r2SCAN+rVV10 predicts that monoclinic CaGeTe2 (space group No. 6) has a shear modulus of 19 GPa and a Young's modulus of 49 GPa.

GGA-PBEsol gives Pt3Ga2 (space group R-3) a shear modulus of 65 GPa and a Young's modulus of 174 GPa.

r2SCAN+rVV10 gives triclinic Zn3ZrSb8O17 (space group No. 1) a shear modulus of 27 GPa and a Young's modulus of 70 GPa.

GGA-PBEsol gives cubic Sc3ZnO (space group No. 221) a shear modulus of 82 GPa and a Young's modulus of 197 GPa.

r²SCAN predicts that Cu3Mn3S8 (space group R-3m) has a shear modulus of 34 GPa and a Young's modulus of 90 GPa.

r²SCAN predicts that rhombohedral ZnSi8S (space group No. 160) has a shear modulus of 60 GPa and a Young's modulus of 147 GPa.

r2SCAN+rVV10 gives orthorhombic KCuS (space group No. 62) a shear modulus of 4 GPa and a Young's modulus of 12 GPa.

r²SCAN predicts that wolframite-type GaTaO4 (space group P2/c) has a shear modulus of 95 GPa and a Young's modulus of 250 GPa.